Simulation summary

* TaNbV2O10 (Pm, monoclinic): LAK (remark: doubtful: it includes the strain energy of another functional's geometry) energy of mixing from Ta3NbO10 and NbV3O10 in the Pm structure 13.93 meV/atom
* Ta2NbVO10 (Pm, monoclinic): DFT (PBEsol) (remark: doubtful: the cell isn't fully relaxed) energy of mixing from Ta3NbO10 and NbV3O10 in the Pm structure 11.99 meV/atom